Simulation summary

C14H15NO5S (space group Cc, monoclinic) / r2SCAN+rVV10 / nearest neighbours (H–N) 1.01 Å / nearest neighbours (C–H) 1.08 Å / nearest neighbours (C–O) 1.23 Å / nearest neighbours (C–C) 1.37 Å / nearest neighbours (O–S) 1.43 Å